Simulation summary

PBE run on ordered Mg₀.₇₅Zn₀.₂₅Te (#215), biaxially strained by +2% in the (111) plane finished: me* = 0.15 m_e